First-principles data

CoSn2 contact to β-Ga2O3 (100) by r2SCAN with HSE06 band edges (remark: this method failed its lab check) => electron barrier 0.88 eV, hole barrier 3.30 eV